compound  space group  system  method  remark  result  lab value
AuIr2Zn3  P2/m, no. 10  -  TM  -  cell volume per atom 13.9 Å3/atom  -
ClF6K  R-3, no. 148  (11-20) slab, 3.7 Å film  r²SCAN  -  surface energy per unit area 0.12 J/m2  -
Si7Zr10  P-31m, no. 162  neutral Zr vacancy (site 1 of 3), 34-atom cell  r²SCAN  -  electronic density of states near the Fermi level (within about 0.4 eV) 0.558 states/eV per atom  -
Y2SiS  I41/amd  -  MS-PBEl  -  calculated band gap 0.00 eV  -
1T-ZrTe2  P-3m1  K substituting for Zr, 1 in 9  r²SCAN+rVV10  -  ΔE_sub 3.41 eV  -
LaPb  I41/amd, no. 141  (001) slab, 16.6 Å film  HSE12  doubtful: it includes the strain energy of another functional's geometry  surface energy per unit area 0.52 J/m2  -
AuCl6Cs2Cu  I4/mmm, no. 139  (100) slab, 7.1 Å film  GGA-PBEsol  -  surface energy per unit area 0.13 J/m2  -
C8Mg3Sr  Cm, no. 8  -  BEEF-vdW  doubtful: it includes the strain energy of another functional's geometry  mixing energy relative to MgC2 and SrC2 in the C2/m structure 63.82 meV atom⁻¹  -
AgBr3Cs  I4/mmm, no. 139  -  r²SCAN  -  cell volume per atom 32.5 Å3/atom  -
AgAlLa4Zn2  R-3m, no. 166  (10-10) slab, 7.6 Å film  HSE  -  calculated band gap 0.00 eV  -
CuGeSr  P-6m2, no. 187  neutral He interstitial defect, 24-atom cell  r²SCAN  doubtful  electronic density of states near the Fermi level (within about 0.4 eV) 0.502 states/eV per atom  -
baddeleyite-type TiO2  P21/c  (010) surface, 4.9 Å film  SCAN  -  electron affinity (EA) 3.75 eV  TiO2 (phase not stated): electron affinity = 4.1 eV